First-principles data

At the HSE level, AlWN3 (P21/m) shows a calculated band gap of 2.6 eV.

At the HSE level, GeS2 (I4/mcm, #140) shows a calculated band gap of 0.0 eV. In the lab, GeS2 (amorphous) shows an optical gap of 3.2 eV (298 K, approximate).

At the HSE level, scheelite-type SrMoO4 (I41/a) shows a calculated band gap of 5.3 eV.

At the HSE level, Sc6AlN7 (Immm, #71) shows a calculated band gap of 1.1 eV.